PBE0-D3(BJ)//ωB97X-D3(BJ) predicts that the gas-phase DEA reaction GaHI + e⁻ → GaI + H⁻ (remark: not checked against measurements) has a 0 K thermochemical limit for the reaction of 0.47 eV. PBE0-D3(BJ)//ωB97X-D3(BJ) gives the gas-phase dissociative electron attachment e⁻ + MgI → Mg + I⁻ (remark: not checked against measurements) a 0 K thermochemical limit for the reaction of -0.91 eV. PBE0-D3(BJ)//ωB97X-D3(BJ) gives the LaCl(NCO)⁺ + Cl + 2e⁻ channel in electron ionization of gaseous LaCl2(NCO) (remark: not checked against measurements) a 0 K thermochemical limit for the reaction of 11.05 eV. CCSD(T)//ωB97X-D3(BJ) gives the gas-phase dissociative ionization e⁻ + InMe2(O2CH) → InMe2 + O2CH⁺ (rearranged) + 2 e⁻ (remark: not checked against measurements) a 0 K thermochemical limit for the reaction of 12.28 eV. PBE0-D3(BJ)//ωB97X-D3(BJ) gives electron-impact ion-pair formation from gas-phase TaH2F3 giving TaHF3⁺ and H⁻ (remark: not checked against measurements) a 0 K thermochemical limit for the reaction of 9.79 eV. ωB97M-V//ωB97X-D3(BJ) predicts that the gas-phase ion-pair process e⁻ + B(SH)3 → B(SH)2⁺ + SH⁻ + e⁻ (remark: not checked against measurements) has a 0 K thermochemical limit for the reaction of 8.90 eV. PBE0-D3(BJ)//ωB97X-D3(BJ) predicts that the gas-phase dissociative ionization e⁻ + Si(vinyl)Cl3 → SiCl3 + C2H3⁺ + 2 e⁻ (remark: not checked against measurements) has a 0 K thermochemical limit for the reaction of 12.83 eV. ωB97M-V//ωB97X-D3(BJ) gives the gas-phase DEA pathway from AlH(CF3) to the fragment anion CF3⁻ and its neutral counterpart AlH (remark: not checked against measurements) a 0 K thermochemical limit for the reaction of -0.03 eV. B2GP-PLYP-D3(BJ)//ωB97X-D3(BJ) predicts that the gas-phase dissociative electron attachment e⁻ + Rh(thd)(CO)2 → Rh(CO)2⁻ + thd (thd: 2,2,6,6-tetramethyl-3,5-heptanedionato) (remark: not checked against measurements) has a 0 K thermochemical limit for the reaction of 1.92 eV. r²SCAN-D4//ωB97X-D3(BJ) gives the gas-phase ion-pair formation e⁻ + NbO2Cl → NbOCl⁺ + O⁻ + e⁻ (remark: not checked against measurements) a 0 K thermochemical limit for the reaction of 13.23 eV. r²SCAN-D4//ωB97X-D3(BJ) predicts that the gas-phase ion-pair formation e⁻ + GaMe2(vinyl) → GaMe2⁺ + C2H3⁻ + e⁻ (remark: not checked against measurements) has a 0 K thermochemical limit for the reaction of 8.89 eV. B2GP-PLYP-D3(BJ)//ωB97X-D3(BJ) gives dissociative ionization of gaseous Os(OH) by electron impact yielding Os⁺ + OH + 2 e⁻ (remark: not checked against measurements; includes a large, rough spin-orbit shift) a 0 K thermochemical limit for the reaction of 12.03 eV. B2GP-PLYP-D3(BJ)//ωB97X-D3(BJ) gives the gas-phase dissociative ionization e⁻ + Si(OMe)3(StBu) → Si(OMe)3⁺ + StBu + 2 e⁻ (remark: not checked against measurements) a 0 K thermochemical limit for the reaction of 10.01 eV. CCSD(T)//ωB97X-D3(BJ) predicts that the gas-phase dissociative ionization e⁻ + Si(NMe2)(OH) → Si(NMe2) + OH⁺ + 2 e⁻ (remark: not checked against measurements) has a 0 K thermochemical limit for the reaction of 18.06 eV. CCSD(T)//ωB97X-D3(BJ) predicts that the gas-phase electron-impact dissociative ionization SnCl3(NH2) + e⁻ → NH2⁺ + SnCl3 + 2e⁻ (remark: not checked against measurements) has a 0 K thermochemical limit for the reaction of 14.23 eV. B2GP-PLYP-D3(BJ)//ωB97X-D3(BJ) gives the gas-phase ion-pair formation e⁻ + TaF5(NCMe) → TaF4(NCMe)⁺ + F⁻ + e⁻ (NCMe: acetonitrile) (remark: not checked against measurements) a 0 K thermochemical limit for the reaction of 8.93 eV.